MgCdZnTe3 in P3m1, #156 by DFT (PBEsol) → enthalpy of formation -0.38 eV/atom
niobium pentoxide (Nb2O5) in Pmm2, #25 by MACE-MPA-0 (machine-learned potential) → enthalpy of formation -2.68 eV/atom; vs experiment: Nb2O5 (phase not stated): formation enthalpy -1905 kJ/mol (298 K)
lutetium tantalate (LuTaO4) in P-4m2, #115 by DFT (PBE) → enthalpy of formation -3.07 eV/atom
beta-quartz germanium dioxide in P6222, #180 by LAK (remark: doubtful: it includes the strain energy of another functional's geometry) → enthalpy of formation -1.71 eV/atom; vs experiment: GeO2 (phase not stated): formation enthalpy -580 kJ/mol (298 K)
PdCo5 in P-6m2, #187 by AM05 → enthalpy of formation 0.07 eV/atom
Ta3IrSi4 in Pm, #6 by MACE-MPA-0 (machine-learned potential) (remark: doubtful: it relaxed to a cell whose proportions differ from the given one's by over 8%) → enthalpy of formation -0.37 eV/atom
Ti3VO8 in C2/m, #12 by DFT (PBEsol) → enthalpy of formation -2.94 eV/atom
Dy3Ni3P4 in I-43d, #220 by DFT (PBE) → enthalpy of formation -0.97 eV/atom
Pb2SnTiO6 in Amm2, #38 by r2SCAN+rVV10 (remark: doubtful: it includes the strain energy of another functional's geometry) → enthalpy of formation -2.15 eV/atom
LaTi2ScO6 in Cm, #8 by DFT-LDA (remark: doubtful: it includes the strain energy of another functional's geometry) → enthalpy of formation -3.39 eV/atom
PbHgSSe in P4/mmm by r2SCAN meta-GGA → enthalpy of formation -0.33 eV/atom
Y6ScAlN8 in C2/m, #12 by DFT (PBEsol) (remark: doubtful: it includes the strain energy of another functional's geometry) → enthalpy of formation -1.78 eV/atom
VBGe2 in R3m, #160 by DFT-LDA (remark: doubtful: it includes the strain energy of another functional's geometry) → enthalpy of formation 0.75 eV/atom
Mg3S2Se in P31m, #157 by DFT (PBEsol) → enthalpy of formation -1.35 eV/atom
Sn4SiGe3 in Pm, #6 by DFT (PBE) → enthalpy of formation 0.05 eV/atom
Li2SnO2 in P-3m1, #164 by DFT (PBEsol) → enthalpy of formation -1.46 eV/atom